Calculated properties

transition-state theory on optB88-vdW//r2SCAN+rVV10 predicts that the reaction Y(MeCp)3 → C18H20Y* + H* (by C-H scission; Y(MeCp)3 = tris(methylcyclopentadienyl)yttrium) at a full inhibitor layer of aniline (bound by aniline → C6H6N* + ½ H2; 2.7 per nm²), less one molecule per cell, on clean (110) facet of W (lateral cell area 1.48 nm², under 10 Pa of gas) (remark: not checked against measurements; an unconfirmed saddle; assumes that the H is carried off; with estimated vibrations) has a log10 of the net rate per site in s⁻¹ at 150 °C, ignoring competing reactions of 4.2, a log10 of the net rate per site in s⁻¹ at 250 °C, ignoring competing reactions of 4.1 and a log10 of the net rate per site in s⁻¹ at 350 °C, ignoring competing reactions of 4.1.
transition-state theory on HSE06-D3(BJ)//r2SCAN+rVV10 predicts that the reaction [C4H9S]* + ZnEt2 → Et* + [C4H9S]ZnEt (ZnEt2 = diethylzinc) at a full inhibitor layer of butanethiol (bound by BuSH + OH* → C4H9S* + H2O; 3.3 per nm²) on amorphous HfO2 with 6.7 OH/nm² (lateral cell area 1.19 nm², under 10 Pa of gas) (remark: not checked against measurements; from a constrained structure, not a true saddle; in the adsorbed product the ligand only bridges to the surface; one patch of a glass that a learned potential made; the constraint may raise the top; with estimated vibrations) has a log10 of the net rate per site in s⁻¹ at 150 °C, ignoring competing reactions of -6.4, a log10 of the net rate per site in s⁻¹ at 250 °C, ignoring competing reactions of -4.3 and a log10 of the net rate per site in s⁻¹ at 350 °C, ignoring competing reactions of -2.8.
transition-state theory on rev-vdW-DF2//r2SCAN+rVV10 gives the reaction Ru(acac)3 → C15H20O6Ru* + H* (by C-H scission; Ru(acac)3 = tris(acetylacetonato)ruthenium) on clean (0001) facet of Ru (lateral cell area 1.57 nm², under 10 Pa of gas) (remark: this method missed its lab check on sticking probabilities; assumes that the H is carried off; crowded by its periodic images; the adsorbed molecule has a nearly broken bond) a log10 of the net rate per site in s⁻¹ at 150 °C, ignoring competing reactions of 0.3, a log10 of the net rate per site in s⁻¹ at 250 °C, ignoring competing reactions of 2.6, a log10 of the net rate per site in s⁻¹ at 350 °C, ignoring competing reactions of 3.8 and a log10 of the net rate per site in s⁻¹ at 450 °C, ignoring competing reactions of 4.0.
transition-state theory on optB88-vdW//r2SCAN+rVV10 predicts that the reaction Ru(PhEt)(Et-chd) → Ru(PhEt)* + Et-chd (with further changes of bonds; Ru(PhEt)(Et-chd) = (1-ethyl-1,4-cyclohexadiene)(ethylbenzene)ruthenium) on α-cristobalite SiO2(101) with 4.9 single silanols per nm² (1.63 nm² cell, gas at 10 Pa) (remark: r2SCAN+rVV10 missed its lab check on sticking probabilities; a lower path may exist; other bonds change too; the saddle covers only part of the step; the saddle may be that of another motion; with estimated vibrations) has a log10 of the net rate per site in s⁻¹ at 150 °C, ignoring competing reactions of -9.8, a log10 of the net rate per site in s⁻¹ at 250 °C, ignoring competing reactions of -8.3, a log10 of the net rate per site in s⁻¹ at 350 °C, ignoring competing reactions of -7.3 and a log10 of the net rate per site in s⁻¹ at 450 °C, ignoring competing reactions of -6.6.
transition-state theory on optB88-vdW//r2SCAN+rVV10 predicts that the reaction MoO2Br2 → MoO2Br* + Br* on disordered RuO2 layer on Ru(0001), with 3.8 OH per nm² (a model of ruthenium's native oxide) (1.57 nm² cell, gas at 10 Pa) (remark: r2SCAN+rVV10 missed its lab check on sticking probabilities; includes a change of the surface's moments; its electronic state is in doubt; one patch of a glass that a learned potential made; the adsorbed molecule has a nearly broken bond; the product can fall back, so it assumes a further step that takes 1 s; the product may have a lower form; the saddle may be that of another motion; with estimated vibrations) has a log10 of the net rate per site in s⁻¹ at 150 °C, ignoring competing reactions of -9.7, a log10 of the net rate per site in s⁻¹ at 250 °C, ignoring competing reactions of -7.8, a log10 of the net rate per site in s⁻¹ at 350 °C, ignoring competing reactions of -6.6 and a log10 of the net rate per site in s⁻¹ at 450 °C, ignoring competing reactions of -7.1.
transition-state theory on HSE06-D3(BJ)//r2SCAN+rVV10 gives the reaction Si-H* + MoOCl4 → Si-(MoOCl4·H)* on Si(100)-(2×1):H with one H per dimer atom (lateral cell area 1.18 nm², under 10 Pa of gas) (remark: r2SCAN+rVV10 missed its lab check on sticking probabilities; a higher saddle may lie on the way; an electron probably moves on adsorption; its electronic state is in doubt; the product can fall back, so it assumes a further step that takes 1 s; with estimated vibrations) a log10 of the net rate per site in s⁻¹ at 150 °C, ignoring competing reactions of -4.3, a log10 of the net rate per site in s⁻¹ at 250 °C, ignoring competing reactions of -5.9, a log10 of the net rate per site in s⁻¹ at 350 °C, ignoring competing reactions of -6.9 and a log10 of the net rate per site in s⁻¹ at 450 °C, ignoring competing reactions of -7.7.
transition-state theory on ωB97M-V//r2SCAN+rVV10 gives the reaction C2H5O* + H2 → EtOH + H* at a full inhibitor layer of ethanol (bound by EtOH + OH* → C2H5O* + H2O; 3.4 per nm²) on amorphous MoO3 slab with a surface OH density of 4.1 per nm², modeling the native oxide on molybdenum (lateral cell area 1.46 nm², under 10 Pa of gas) (remark: r2SCAN+rVV10 missed its lab check on layers' densities and losses; one patch of a glass that a learned potential made; the loss may only thin the layer) a log10 of the net rate per site in s⁻¹ at 150 °C, ignoring competing reactions of -17.4, a log10 of the net rate per site in s⁻¹ at 250 °C, ignoring competing reactions of -13.7, a log10 of the net rate per site in s⁻¹ at 350 °C, ignoring competing reactions of -11.1 and a log10 of the net rate per site in s⁻¹ at 450 °C, ignoring competing reactions of -9.3.
transition-state theory on optB88-vdW//r2SCAN+rVV10 gives the reaction Ru(C5H5)(CO)2* + H2 → RuH(CO)2* + CpH on β-Si3N4(0001) with 6.0 OH and 6.0 NH per nm², carrying the product of O-H* + RuCpEt(CO)2 → O-Ru(C5H5)(CO)2* + C2H6 (lateral cell area 1.50 nm², under 10 Pa of gas) (remark: not checked against measurements; a lower path may exist; the slab has a lower form; with estimated vibrations) a log10 of the net rate per site in s⁻¹ at 150 °C, ignoring competing reactions of -18.5, a log10 of the net rate per site in s⁻¹ at 250 °C, ignoring competing reactions of -14.3, a log10 of the net rate per site in s⁻¹ at 350 °C, ignoring competing reactions of -11.4 and a log10 of the net rate per site in s⁻¹ at 450 °C, ignoring competing reactions of -9.3.
transition-state theory on r2SCAN+rVV10 predicts that the reaction [C5H9O2]* + Ru(tmm)(CO)3 → [C5H9O2]Ru(tmm)(CO)2* + CO (Ru(tmm)(CO)3 = tricarbonyl(trimethylenemethane)ruthenium) at a full inhibitor layer of pivalic acid (bound by tBuCOOH → C5H9O2* + ½ H2; 3.4 per nm²) on clean (111) facet of Cu (lateral cell area 1.48 nm², under 10 Pa of gas) (remark: not checked against measurements; a higher saddle may lie on the way; an unconfirmed saddle; with estimated vibrations) has a log10 of the net rate per site in s⁻¹ at 150 °C, ignoring competing reactions of -28.8, a log10 of the net rate per site in s⁻¹ at 250 °C, ignoring competing reactions of -23.5 and a log10 of the net rate per site in s⁻¹ at 350 °C, ignoring competing reactions of -19.9.
transition-state theory on r2SCAN+rVV10 predicts that the reaction Hf(NMe2)4 → Hf(NMe2)3* + NMe2* (Hf(NMe2)4 = tetrakis(dimethylamido)hafnium) at a full inhibitor layer of aniline (bound by aniline → C6H6N* + ½ H2; 3.9 per nm²) on distorted bare cubic TaN(100) surface (lateral cell area 1.54 nm², under 10 Pa of gas) (remark: not checked against measurements; a structure isn't fully relaxed; from a constrained structure, not a true saddle; its electronic state is in doubt; the final products' energy is unknown; the ideal slab's distortion is peculiar to this cell; with estimated vibrations) has a log10 of the net rate per site in s⁻¹ at 150 °C, ignoring competing reactions of -47.3, a log10 of the net rate per site in s⁻¹ at 250 °C, ignoring competing reactions of -39.6 and a log10 of the net rate per site in s⁻¹ at 350 °C, ignoring competing reactions of -34.3.
transition-state theory on r2SCAN+rVV10 gives the reaction Mo(cht)(CO)3 → Mo(cht)(CO)2* + CO (Mo(cht)(CO)3 = tricarbonyl(cycloheptatriene)molybdenum) on hydroxylated monoclinic ZrO2(-111), with 4.5 bridging OH per nm² (1.33 nm² cell, gas at 10 Pa) (remark: this method missed its lab check on sticking probabilities; a lower, reacted state exists; includes a rearrangement of the surface; the saddle may be that of another motion; with estimated vibrations) a log10 of the net rate per site in s⁻¹ at 150 °C, ignoring competing reactions of -12.4, a log10 of the net rate per site in s⁻¹ at 250 °C, ignoring competing reactions of -10.4, a log10 of the net rate per site in s⁻¹ at 350 °C, ignoring competing reactions of -9.1 and a log10 of the net rate per site in s⁻¹ at 450 °C, ignoring competing reactions of -8.1.
transition-state theory on optB88-vdW//r2SCAN+rVV10 gives the reaction MoO2Cl2 → MoO2Cl2* (in which the surface's Ge-Ge bond parts) on Ge(100)-(2×1):H with one H per dimer atom (lateral cell area 1.28 nm², under 10 Pa of gas) (remark: r2SCAN+rVV10 missed its lab check on sticking probabilities; its electronic state is in doubt; the product can fall back, so it assumes a further step that takes 1 s; with estimated vibrations) a log10 of the net rate per site in s⁻¹ at 150 °C, ignoring competing reactions of -9.8, a log10 of the net rate per site in s⁻¹ at 250 °C, ignoring competing reactions of -8.8, a log10 of the net rate per site in s⁻¹ at 350 °C, ignoring competing reactions of -9.5 and a log10 of the net rate per site in s⁻¹ at 450 °C, ignoring competing reactions of -10.0.
transition-state theory on r2SCAN+rVV10 predicts that the reaction MoO2Cl2 → MoO2Cl* + Cl* at a full inhibitor layer of butanethiol (bound by BuSH → C4H9S* + ½ H2; 7.0 per nm²) on clean (111) facet of Rh (lateral cell area 0.99 nm², under 10 Pa of gas) (remark: not checked against measurements; a product has no bond to the surface, and might desorb; an inhibitor lifts off the surface, over an unknown barrier; an unconfirmed saddle; includes a rearrangement of the surface; r2SCAN+rVV10's magnetism here may be an artefact; the inhibitors move aside, over an unknown barrier; the product can fall back, so it assumes a further step that takes 1 s; with estimated vibrations) has a log10 of the net rate per site in s⁻¹ at 250 °C, ignoring competing reactions of -15.2, a log10 of the net rate per site in s⁻¹ at 400 °C, ignoring competing reactions of -14.8 and a log10 of the net rate per site in s⁻¹ at 550 °C, ignoring competing reactions of -14.4.
transition-state theory on optB88-vdW//r2SCAN+rVV10 gives the reaction RuO4 → RuO3* + O* at a full inhibitor layer of 2,2,6,6-tetramethyl-3,5-heptanedione (enol) (bound by Hthd → C11H19O2* + ½ H2; 1.7 per nm²), less one molecule per cell, on bare TiN(100) (1.78 nm² cell, gas at 10 Pa) (remark: not checked against measurements; from a constrained structure, not a true saddle; its electronic state is in doubt; other bonds change too; with estimated vibrations) a log10 of the net rate per site in s⁻¹ at 150 °C, ignoring competing reactions of 4.3, a log10 of the net rate per site in s⁻¹ at 250 °C, ignoring competing reactions of 4.3 and a log10 of the net rate per site in s⁻¹ at 350 °C, ignoring competing reactions of 4.2.
transition-state theory on rev-vdW-DF2//r2SCAN+rVV10 predicts that the reaction [C7H5O2]* + MoCl5 → Cl* + [C7H5O2]MoCl4* at a full inhibitor layer of benzoic acid (bound by PhCOOH + OH* → C7H5O2* + H2O; 4.5 per nm²), less one molecule per cell, on amorphous Al2O3 with 7.2 OH/nm² (lateral cell area 1.11 nm², under 10 Pa of gas) (remark: not checked against measurements; a chelated product may be lower; a product has no bond to the surface, and might desorb; from a constrained structure, not a true saddle; one patch of a glass that a learned potential made; other bonds change too; the product can fall back, so it assumes a further step that takes 1 s; the slab has a lower form; with estimated vibrations) has a log10 of the net rate per site in s⁻¹ at 250 °C, ignoring competing reactions of -16.9, a log10 of the net rate per site in s⁻¹ at 400 °C, ignoring competing reactions of -16.2 and a log10 of the net rate per site in s⁻¹ at 550 °C, ignoring competing reactions of -15.7.
transition-state theory on r2SCAN+rVV10 gives the reaction MoF6 → MoF4* + F* + F* at a full inhibitor layer of aniline (bound by aniline → C6H6N* + ½ H2; 2.6 per nm²), less one molecule per cell, on clean (110) facet of Mo (lateral cell area 1.54 nm², under 10 Pa of gas) (remark: not checked against measurements; from a constrained structure, not a true saddle; with estimated vibrations) a log10 of the net rate per site in s⁻¹ at 250 °C, ignoring competing reactions of 4.2, a log10 of the net rate per site in s⁻¹ at 400 °C, ignoring competing reactions of 4.1 and a log10 of the net rate per site in s⁻¹ at 550 °C, ignoring competing reactions of 4.1.
transition-state theory on rev-vdW-DF2//r2SCAN+rVV10 predicts that the reaction Ru(acac)2(CO)2 → Ru(acac)2(CO)* + CO* (Ru(acac)2(CO)2 = bis(acetylacetonato)dicarbonylruthenium) on bare Co(0001) (1.47 nm² cell, gas at 10 Pa) (remark: this method missed its lab check on sticking probabilities; crowded by its periodic images; the adsorbed molecule has a nearly broken bond; with estimated vibrations) has a log10 of the net rate per site in s⁻¹ at 150 °C, ignoring competing reactions of 4.1, a log10 of the net rate per site in s⁻¹ at 250 °C, ignoring competing reactions of 4.1, a log10 of the net rate per site in s⁻¹ at 350 °C, ignoring competing reactions of 4.0 and a log10 of the net rate per site in s⁻¹ at 450 °C, ignoring competing reactions of 3.4.
transition-state theory on optB88-vdW//r2SCAN+rVV10 gives the reaction O-H* + MoOCl4 → O-MoCl4(OH)* on rutile SnO2(110) with 4.7 nm⁻² terminal OH and 4.7 nm⁻² bridging OH (lateral cell area 1.29 nm², under 10 Pa of gas) (remark: r2SCAN+rVV10 missed its lab check on sticking probabilities; a lower, reacted state exists; includes a surface proton's move; other bonds change too; sensitive to the slab's thickness; the product can fall back, so it assumes a further step that takes 1 s; the saddle may be that of another motion; with estimated vibrations) a log10 of the net rate per site in s⁻¹ at 150 °C, ignoring competing reactions of -8.1, a log10 of the net rate per site in s⁻¹ at 250 °C, ignoring competing reactions of -9.1, a log10 of the net rate per site in s⁻¹ at 350 °C, ignoring competing reactions of -9.9 and a log10 of the net rate per site in s⁻¹ at 450 °C, ignoring competing reactions of -10.4.